Compound	Symmetry	System	Functional	Remark	Minimum B–C interatomic distance in charge state 0 [Å]	Minimum B–C interatomic distance in charge state -1 [Å]	Minimum B–C interatomic distance in charge state -2 [Å]
cubic carbon	Fd-3m	interstitial B (B_i)	DD-RSH-CAM	the guest may have taken a host atom's site	1.57	1.55	1.55